Within transition-state theory on rev-vdW-DF2//r²SCAN+rVV10, HfCl4 adsorbed on a full inhibitor layer of N,N-dimethylaniline (bound by PhNMe2 → C8H10N* + ½ H2; 1.9 per nm²) on pristine Ru(0001) (surface cell area 1.57 nm²) (remark: not checked against measurements; with estimated vibrations) is found to have an Arrhenius activation energy of molecular desorption at 250 °C of 0.40 eV, a log10 of the molecular desorption rate constant in s⁻¹ at 150 °C of 11.7 and a log10 of the molecular desorption rate constant in s⁻¹ at 250 °C of 12.6. the P42/mnm phase of SnO2 in which molybdenum substitutes for 2.08% of the tin atoms (5.7×10²⁰ dopants per cm³) (periodically repeated neutral dopants, lattice constants fixed at the undoped r2SCAN values, no SOC) was studied in LAK on r²SCAN geometries (remark: not checked against measurements), where its calculated mean energy of the second-lowest majority-spin impurity band in the gap (above the valence band edge) equals 2.14 eV, its calculated bottom of the second-lowest majority-spin impurity band in the gap (above the valence band edge) equals 2.14 eV, its calculated top of the second-lowest majority-spin impurity band in the gap (above the valence band edge) equals 2.14 eV, its filling of the second-lowest majority-spin impurity band in the gap equals 97 %, its share on Mo of the second-lowest majority-spin impurity band in the gap equals 71 % and its share of the second-lowest majority-spin intragap impurity band carried by the host atoms adjacent to the Mo dopant equals 19 %. Within DLPNO-CCSD(T)/CBS//B3LYP-D4 plus ωB97M-V/SMD solvation with no outer waters, the reaction [Hf(OH)4(H2O)2] + C2H6O2 ⇌ [Hf(C2H5O2)(OH)3(H2O)] + 2 H2O in aqueous solution (ligand, in any protonation state: ethylene glycol) (remark: not checked against measurements, and ωB97M-V/SMD's mean absolute error on binding constants is 8.1 log units) is found to have a log10(K_eq) at T = 25 °C of 1.8. Within r²SCAN on HSE06 geometries, the N_O defect in zinc monoxide (charge +1, spin 1, about C1 symmetry, nucleus: Zn with 3 O at 1.92 Å and 1 N at 2.19 Å, 2.19 Å from the atom with the most spin, mean of 2 alike) (remark: this charge is never the stable one; the isotropic part lacks core polarization) is found to have an isotropic hyperfine coupling constant of ⁶⁷Zn of -24.0 MHz and an axial hyperfine parameter b(⁶⁷Zn) (where A∥ = a + 2b) of 4.14 MHz.